Computed values

β-Si3N4(0001) termination carrying 6.0 NH2 + 6.0 NH per nm², C atom (in CH5AlN; bonded to 3 H and Al) of the adsorbed product of the step N-AlMe2* + NH3 → N-AlMe(NH2)* + CH4 (earlier: AlMe3 monomer binds at N-H and loses Me as CH4), surface coverage 0.67 nm⁻²; HSE06 ΔSCF on r2SCAN+rVV10 geometries (remark: its lab check passed, but had no case like this; the product may have lower forms); C 1s binding energy (referenced to the vacuum level of the adsorbate-free surface, calibrated to one measured line) 287.41 eV
unsupported (100) nanosheet of 6 cation layers taken from the θ polymorph of Al2O3 (C2/m), indexing cell 11.8 × 2.9 × 5.6 Å, surface cell 2×1, HF coverage per face: 2 per 33 Å²; r2SCAN+rVV10 (remark: not checked against measurements); average cation–F bond length for surface F coordinated to 1 cation 1.75 Å; average Bader charge q(F) at surface sites with 1 nearest-neighbour cation -0.85 e; mean cation–F bond length for 3-coordinate F at the surface 2.08 Å; mean Bader charge of 3-coordinate fluorine at the surface -0.90 e; mean cation–O bond length for 3-coordinate O at the surface 1.82 Å; mean Bader charge of 3-coordinate oxygen at the surface -1.65 e
the gas-phase ion-pair formation e⁻ + InF(OH)2 → InF(OH)⁺ + OH⁻ + e⁻; B2GP-PLYP-D3(BJ)//ωB97X-D3(BJ) (remark: not checked against measurements); reaction threshold energy from thermochemistry at 0 K 10.06 eV
cubic AlIr [Pm-3m], unsupported Ø 1.17 nm nanowire with [100] axial orientation, made, 24 atoms per unit cell, composition Al12Ir12; RPBE on rescaled r2SCAN geometries (remark: not checked against measurements); formation energy per atom relative to the parent bulk crystal at 0 K 0.616 eV atom⁻¹; energy relative to bulk, normalised to the nominal surface area (T = 0 K) 2.10 J/m²
reaction Mo((CH3)3CN)2(N(CH3)2)2* → Mo((CH3)3CN)2(CH3NCH2)(N(CH3)2)* + H* on Mo(110) precovered with 3.4 N(CH3)2 per nm², A = 1.75 nm²; harmonic transition-state theory on optB88-vdW//rev-vdW-DF2 (remark: the same calculation in rev-vdW-DF2 missed its lab check on clean surfaces' barriers; the layer rearranges into a higher form than its reference, and a lower one may exist; may be too fast, as any rise to the separated fragments isn't counted); log10(k_f/s⁻¹) at 200 °C -7.3; log10(k_f/s⁻¹) at 300 °C -5.1; log10(k_f/s⁻¹) at 400 °C -3.6; log10 of the reactive uptake coefficient at 300 °C, excluding site blocking by the layer -16.8
bare (0001) face of ruthenium, reaction HfCp(OMe)3 → Hf(C5H5)(OMe)2* + OMe* (HfCp(OMe)3 = (cyclopentadienyl)trimethoxohafnium), supercell area of 1.01 nm²; optB88-vdW//r2SCAN+rVV10 (remark: r2SCAN+rVV10 missed its lab check on barriers); barrier height measured from the adsorbed state 0.54 eV; E_TS − E(separated reactants) -1.93 eV
HfO2(-111) (monoclinic, hydroxylated, 2.3 terminal OH nm⁻² + 2.3 bridging OH nm⁻²), P atom (bonded to 3 H, and to Hf of the surface) of intact adsorbed PH3, surface coverage 0.76 nm⁻²; HSE06 ΔSCF on r2SCAN+rVV10 geometries (remark: its lab check passed, but had no case like this); P 2p3/2 binding energy (referenced to the vacuum level of the adsorbate-free surface, calibrated to one measured line) 136.43 eV
Al/Rh-terminated RhAl(110) with one Al atom 4.3 Å below the surface replaced by I; rev-vdW-DF2; signed vertical distance of I above the clean slab's top atoms -4.23 Å; displacement Δr of I from its nominal lattice site 0.08 Å; d_min(I–Rh) 2.61 Å; d_min(I–Al) 3.06 Å; atoms-in-molecules (AIM) charge of iodine 0.21 e; maximum displacement of the host atoms 0.17 Å